{"compound": "clean surface of amorphous InGaZnO₄", "system": "etch step *In + *OH + HBr(g) → *In-Br + H2O(g) (HBr turning OH into H2O, with its Br going to In; once the site has reacted with 1 HBr), 1.16 nm² supercell", "method": "rev-vdW-DF2//r2SCAN+rVV10", "remark": "not checked against measurements; one patch of a glass that a learned potential made; the reference surface relaxed to a lower form", "adsorption energy E_ads prior to reaction, with negative values for exothermic adsorption [eV]": -0.61}
{"compound": "first transition state in the aqueous cleavage of the Si-O bond of SiH-O at a corner of the cage Si4O6, whose other corners bear H (a cluster model of hydrogen silsesquioxane) by acid hydrolysis with H3O⁺", "system": "3 further explicit waters, etchant at 1 mol/L, associative path; at this point: Si-O forms", "method": "B3LYP-D4/C-PCM", "Si–O_LG distance (LG: leaving group) [Å]": 1.668, "magnitude of the imaginary frequency ν‡ [cm⁻¹]": 60, "d(Si–O) of the forming bond [Å]": 2.473, "forming bond–leaving group bond angle [degrees]": 79}
{"compound": "interstitial H in amorphous Ga-Zn oxide (Ga:Zn = 2:1)", "system": "168-atom sample no. 2", "method": "HSE06 + transition-state theory with r2SCAN prefactors", "remark": "a learned potential made the glass; the activation energy is too high, to judge by measurements", "log10 of the defect diffusion coefficient in cm²/s for charge state +1 at 100 °C": -16.8, "log10 of the defect diffusion coefficient in cm²/s for charge state +1 at 200 °C": -13.6, "log10 of the defect diffusion coefficient in cm²/s for charge state +1 at 300 °C": -11.5, "log10 of the defect diffusion coefficient in cm²/s for charge state +1 at 400 °C": -10.1}
{"compound": "wurtzite ZnO", "space_group": "P63mc", "system": "N on O's site next to a vacancy of Zn, charge -2, spin 1/2, about Cs symmetry, nucleus: Zn with 1 N at 1.90 Å and 3 O at 1.98 to 2.03 Å, 1.9 Å from the atom with the most spin, mean of 2 alike", "method": "DD-PBE0 on HSE06 geometries", "zinc-67 nuclear quadrupole coupling constant (NQCC) [MHz]": -23.3, "N↑ − N↓ in the atom's Voronoi cell [electrons]": 0.013}
{"compound": "free-standing Hf₀.₅Zr₀.₅O₂ slab (parent phase: antipolar orthorhombic Pbca, orientation: (211), cation layers: 3)", "system": "indices based on a 10.0 × 5.2 × 5.1 Å unit cell, layered Hf/Zr ordering, bare surfaces", "method": "r2SCAN+rVV10", "remark": "not checked against measurements", "σ_surf along the 7.29 Å cell vector (tension-positive convention) [N/m]": 3.71, "surface stress τ transverse to the 7.29 Å unit-cell edge (τ > 0 tensile) [N/m]": 3.87, "magnitude of the surface shear stress along the 7.29 Å cell edge [N/m]": 0.14}
{"compound": "amorphous gallium zinc oxide with an atomic Ga:Zn ratio of 1:2", "system": "Zn atom (bonded to 4 O; 3.69 Å from the defect) at an O vacancy (charge 0; the missing O was bonded to 4 Zn; nearest metals Zn at 1.5 Å, Zn at 1.5 Å, Zn at 1.8 Å, Ga at 2.9 Å and Zn at 3.0 Å)", "method": "HSE06 on r2SCAN geometries", "remark": "such values missed their lab check; a learned potential made the glass; the sign means little, as η is near 1", "⁶⁷Zn quadrupolar coupling constant C_Q [MHz]": 22.8}
{"compound": "In₂O₃ in the amorphous state", "system": "O atom (bonded to 4 In; 3.76 Å from the defect) at interstitial H (charge -1; as a hydroxyl; nearest metals In at 2.2 Å, In at 2.4 Å, In at 2.5 Å, In at 3.0 Å and In at 3.4 Å)", "method": "DFT (r2SCAN)", "remark": "such values missed their lab check; a learned potential made the glass; it may ionize in a larger cell; metals trap two of the electrons, and in HSE06 such forms are almost never as stable as charge +1; the sign means little, as η is near 1", "¹⁷O NMR quadrupolar coupling parameter C_Q [MHz]": 2.36, "asymmetry ηQ of the quadrupole coupling tensor": 0.99}
{"compound": "monoclinic HfO₂, space group P21/c, with La on 6.25% and Ta on 6.25% of cation sites", "system": "-2% biaxial strain relative to the polar phase's (001) plane, lowest-energy orientation for this phase, one Hf₂₈La₂Ta₂O₆₄ SQS cell", "method": "DFT (r2SCAN)", "remark": "not checked against measurements", "pseudocubic short-axis length [Å]": 4.968, "median of the three pseudocubic lattice parameters [Å]": 5.168, "pseudocubic long-axis length [Å]": 5.418}
{"compound": "adsorbed SiH₃ on the Si-terminated (111) surface of C54-phase TiSi₂ at a N(CH₃)₂ precoverage of 3.7 nm⁻²", "system": "supercell area of 1.36 nm²", "method": "rev-vdW-DF2", "Bader charge on the adsorbate (net) [e]": -0.36, "ΔΦ (after minus before adsorption) [eV]": 0.13, "maximum harmonic vibrational wavenumber of the adsorbate [cm⁻¹]": 2104}
{"compound": "the reaction AlI* → Al* + I* on Al-terminated Al3Ta(110)", "method": "r2SCAN+rVV10//rev-vdW-DF2", "remark": "this method puts whole depositions too far uphill; the surface itself rearranges", "energy change of the surface reaction, each species adsorbed on its own [eV]": -0.33}
{"compound": "fluorinated monoclinic HfO₂(1̄11) with a surface F density of 18.3 × 10¹⁴ cm⁻²", "system": "N atom (bonded to 2 C and Hf, and to Hf of the surface; N-C 1.48 to 1.49 Å, N-Hf 2.35 Å, N-surface Hf 2.16 Å) of intact adsorbed Hf(NMe2)4, areal coverage of 0.76 per square nanometer", "method": "r2SCAN ΔSCF on r2SCAN+rVV10 geometries", "remark": "not checked against measurements; the surface is metastable, as it has a lower form; a bond of the surface opens", "N 1s XPS peak shift in binding energy, with N bonded to 2 C and one Hf in vapor-phase Hf(NMe2)4 set to zero [eV]": 2.48, "initial-state component of the N 1s XPS chemical shift with respect to N bonded to 2 C and Hf in gaseous tetrakis(dimethylamido)hafnium [eV]": 3.51, "N 1s BE shift, final-state part (ref. N bonded to 2 C and Hf in TDMAH gas) [eV]": -1.03}
{"compound": "a-InGaZnO (In:Ga:Zn = 1:3:6)", "system": "O atom (bonded to 3 Ga; 3.43 Å from the defect) at interstitial H (charge -1; as a hydroxyl; nearest metals Zn at 2.5 Å, Ga at 2.5 Å, In at 2.6 Å, Zn at 2.6 Å and Zn at 2.9 Å)", "method": "HSE06 on r2SCAN geometries", "remark": "such values missed their lab check; a learned potential made the glass; metals trap two of the electrons, and in HSE06 such forms are almost never as stable as charge +1; includes a lasting rearrangement of the glass", "¹⁷O NMR quadrupolar coupling parameter C_Q [MHz]": 5.81}
{"compound": "solid Pd(C9H12F6NO2)2 (C9H12F6NO2 has SMILES COCCN=C(C)CC([O-])(C(F)(F)F)C(F)(F)F)", "system": "molecular crystal, space group P-1, 1 formula unit per primitive cell", "method": "rev-vdW-DF2", "remark": "this method missed its lab check on differences between like compounds", "change in zero-point vibrational energy (ZPVE) upon sublimation [kJ mol⁻¹]": -5.6}
{"compound": "Ir(C2H4)2Cp adsorbed on Al/Ir-terminated IrAl(110)", "method": "detailed balance with unit sticking on rev-vdW-DF2", "remark": "this method missed its lab check on binding energies", "log10 of the desorption rate constant in s⁻¹ at 200 °C": 11.1, "log10 of the desorption rate constant in s⁻¹ at 300 °C": 12.1, "log10 of the desorption rate constant in s⁻¹ at 400 °C": 12.8}
{"compound": "outward diffusion of N at the ferromagnetic Co(0001) surface", "system": "N areal density 2.1 nm⁻², from the energetically preferred site 2.15–4.3 Å below the surface to that in the top 2.15 Å", "method": "rev-vdW-DF2 + harmonic transition-state theory", "rate constant at 200 °C expressed as log₁₀(k/s⁻¹)": -2.9, "rate constant at 300 °C expressed as log₁₀(k/s⁻¹)": -0.1, "rate constant at 400 °C expressed as log₁₀(k/s⁻¹)": 1.8}
{"compound": "gas-phase dissociative ionization e⁻ + ZrF4(NMe3) → ZrF3(NMe3) + F⁺ + 2 e⁻", "method": "B2GP-PLYP-D3(BJ)//ωB97X-D3(BJ)", "remark": "not checked against measurements", "thermochemical reaction threshold ΔE(0 K) [eV]": 24.17}
{"compound": "the reaction Ir(acac)(CO)2* → Ir(acac)(CO)* + CO* on Si-terminated IrSi(011) (axes b < a < c)", "system": "acac: acetylacetonate", "method": "harmonic transition-state theory on optB88-vdW//rev-vdW-DF2", "remark": "the same calculation in rev-vdW-DF2 missed its lab check on barriers; the saddle has no imaginary mode on a rigid slab", "log10(kf/s⁻¹) at 200 °C": 9.6, "log10(kf/s⁻¹) at 300 °C": 10.2, "log10(kf/s⁻¹) at 400 °C": 10.7, "log10(k_rev/s⁻¹) at 300 °C, per site at unit coverages": 3.6, "log10 of the reactive sticking probability at 300 °C": 0.0}
{"compound": "Ca-substituted perovskite BaTiO₃ (7 Ca on Ba sites per 8 formula units)", "system": "one SQS supercell, lattice and ions fully relaxed", "method": "DFT (LDA)", "remark": "not checked against measurements", "total energy minus the combined energy of 0.125 BaTiO₃ and 0.875 CaTiO₃, each in the perovskite structure [meV per formula unit]": 101.1}
{"compound": "monoclinic zirconia", "space_group": "P2₁/c, no. 14", "system": "interstitial F atom (Fᵢ), total magnetic moment 1 μB for q = 0 and 0 μB for q = -1, metastable configuration at q = 0", "method": "HISS", "remark": "such barriers missed their lab check, and real ones can be far lower", "ΔEb for electron capture, q = 0 (classical, from potential energy curves along the configuration coordinate) [eV]": 1.01, "Marcus barrier for electron capture in charge state 0 [eV]": 1.10}
{"compound": "beta-Si3N4", "space_group": "P63/m", "system": "O on N's site next to interstitial O, charge 0, Cs symmetry, atom: the defect's O with the longer distance to its nearest Si, with 2 Si as neighbours", "method": "DFT (r2SCAN)", "largest wavenumber from the one-atom partial Hessian (rest of the lattice frozen) [cm⁻¹]": 866, "middle principal Einstein frequency of the atom with the rest of the lattice held fixed [cm⁻¹]": 521, "single-atom vibrational frequency in the softest direction with all other atoms frozen [cm⁻¹]": 362}
{"compound": "2-atom Ir cluster on the bare AlN(101̄0) surface", "system": "most stable structure located, not reacted with the substrate", "method": "HSE06+D3(BJ)//r2SCAN+rVV10", "remark": "the same calculation in r2SCAN+rVV10 missed its lab check", "energy gain per atom on clustering of isolated adatoms (positive if clustering is favorable) [eV]": 0.90, "adatom detachment energy (one atom, final state an isolated adatom) [eV]": 1.79, "binding energy per atom relative to free atoms (positive = bound) [eV]": 4.64}
{"compound": "Pca21-phase HfO₂ with Zr on 25% of cation sites, the Zr dopants taking adjacent cation planes normal to the polar phase's c axis in succession", "system": "unstrained Hf₂₄Zr₈O₆₄ supercell", "method": "DFT (r2SCAN)", "remark": "not checked against measurements", "mean high-frequency relative permittivity": 4.79}
{"compound": "gas-phase dissociation Ru(EtCp)(dmpd)⁺ → Ru(EtCp)⁺ + dmpd", "system": "dmpd: 2,4-dimethylpentadienyl", "method": "ωB97M-V//ωB97X-D3(BJ)", "remark": "not checked against measurements", "D(0 K) [eV]": 4.15}
{"compound": "Ga₂O₃ in the amorphous state", "system": "Ga atom (bonded to 5 O; 3.56 Å from the defect) at an O vacancy holding one H (charge +1; as H on metal; the missing O was bonded to 3 Ga; nearest metals Ga at 1.7 Å, Ga at 1.9 Å, Ga at 2.5 Å, Ga at 3.1 Å and Ga at 3.5 Å)", "method": "HSE06 on r2SCAN geometries", "remark": "such values missed their lab check; a learned potential made the glass", "nuclear quadrupole coupling constant C_Q of ⁷¹Ga [MHz]": -12.8}
{"compound": "aqueous germanium–hydrogen bond oxidation in the Ge(SiH₃)₂(OH)–H cluster model of SiGe with HO₂⁻ as the oxidizing agent", "system": "explicit solvation by 3 extra waters, 1 molar etchant, oxidation in more than one elementary step", "method": "ωB97M-V/C-PCM//B3LYP-D4", "remark": "this method missed its lab check", "ΔG of the reactant complex vs. separated reactants (25 °C) [kJ mol⁻¹]": 21.0, "Gibbs free energy of the intermediate (adduct) relative to the separated reactants at 25 °C [kJ mol⁻¹]": 10.4, "relative Gibbs energy of the post-reaction complex (25 °C, separated reactants as zero) [kJ mol⁻¹]": -358.5}
{"compound": "methyl-terminated OSG (SiCOH) with Me/Si = 1.0 (Si₂₂C₂₂O₃₃H₆₆ cell)", "system": "reaction Si-CH3 + HCl → Si-Cl + CH4 of one molecule with one Si-CH3 bond, pre-reactive complex, one typical scissile bond (1.84 Å), attack at Si bearing 3 O and 1 C, leaving-group C attached to 3 H and 1 Si at 111°, 111° and 111° to the scissile bond", "method": "r2SCAN+rVV10", "remark": "the glass is a bond-switching model", "Si···C separation of the attacked centre and the leaving atom [Å]": 1.84, "Si–Cl distance (attacked atom to the molecule's Cl) [Å]": 4.18, "Cl–H distance (Cl from the molecule, H the transferred atom) [Å]": 1.31, "separation between the departing carbon and the hydrogen being transferred [Å]": 3.42}
{"compound": "aqueous Si–H cleavage reaction between HF and Si(OSiH₃)₃-H (a molecular model of the native oxide layer on Si)", "system": "with 3 extra explicit water molecules and 1 M etchant, via an associative route", "method": "LC-ωPBE-D3(BJ)/SMD//B3LYP-D4", "remark": "this method missed its lab check", "ΔG of the reactant complex vs. separated reactants (25 °C) [kJ mol⁻¹]": 36.3, "Gibbs free energy difference ΔG at 25 °C of transition state 1 (Si-F formation accompanied by H transfer) with respect to the sum of the isolated reactants [kJ mol⁻¹]": 62.7, "Gibbs free energy of the intermediate (adduct) relative to the separated reactants at 25 °C [kJ mol⁻¹]": 56.3, "G(TS2) − G(separated reactants) for Si–H cleavage with 2 H transfers at 25 °C [kJ mol⁻¹]": 85.3, "relative Gibbs energy of the post-reaction complex (25 °C, separated reactants as zero) [kJ mol⁻¹]": -63.9}
{"compound": "half-OH, half-H terminated Si(100)-(2×1) surface (one of each per dimer, every OH on the same side of the row)", "system": "etch step (*Si)2(*SiH)Si(OH) + H2O(g) → (*Si)2Si(OH)2 + *SiH2 (H2O breaking the Si-Si dimer bond), 1.18 nm² supercell", "method": "HSE06-D3(BJ)//r2SCAN+rVV10", "remark": "r2SCAN+rVV10 missed its lab check on barriers", "barrier height measured from the adsorbed state [eV]": 1.48, "transition-state energy relative to the separated reactants [eV]": 0.85, "activation energy of the reverse reaction [eV]": 1.73}
{"compound": "Σ3 (112)[11̄0] symmetric tilt grain boundary of CsCl-structured NiAl with substitutional Zn on Al sites", "system": "solute coverage 1.24 atoms/nm²", "method": "LAK + Landauer transport", "remark": "the same calculation in r2SCAN missed its lab check on pure metals' clean boundaries; may not be converged", "ΔRA relative to the clean boundary [fΩ m²]": 0.003, "ASR (area-specific resistance) [fΩ m²]": 0.309, "average reflection probability R [%]": 24.4, "Landauer G/A [×10¹⁵ S/m²]": 0.7903}
{"compound": "the reaction Ru(dmbd)(CO)3* → Ru(CH3C(CH)C(CH2)CH3)(CO)3* + H* on Ru(0001) precovered with 7.5 H per nm²", "system": "1.59 nm² cell, dmbd: 2,3-dimethylbutadiene", "method": "r2SCAN+rVV10//rev-vdW-DF2", "remark": "the same calculation in rev-vdW-DF2 missed its lab check on clean surfaces' barriers; DFT didn't follow the whole path", "apparent activation barrier, referenced to the gas-phase reactant [eV]": -3.70, "ΔΔE_TS (covered − clean, each vs. gas phase) [eV]": 0.51}
{"compound": "amorphous In-Ga-Zn oxide (In:Ga:Zn = 2:1:2)", "system": "O atom (bonded to 2 In, 1 Ga and 1 Zn; 3.12 Å from the defect) at interstitial H (charge +1; as a hydroxyl; nearest metals In at 2.5 Å, Ga at 2.7 Å, In at 2.7 Å, In at 2.9 Å and Ga at 2.9 Å)", "method": "DFT (r2SCAN)", "remark": "such values missed their lab check; a learned potential made the glass", "¹⁷O NMR quadrupolar coupling parameter C_Q [MHz]": 0.94, "asymmetry ηQ of the quadrupole coupling tensor": 0.62}
{"compound": "Cl substituting for Sc at the Σ5 (210)[001] symmetric tilt grain boundary in L12 Al3Sc", "system": "0.89 solute atoms per nm²", "method": "RPBE", "remark": "not checked against measurements", "lowest segregation energy relative to the same kind of site in bulk Al₃Sc (negative if bound) [eV]": -1.02}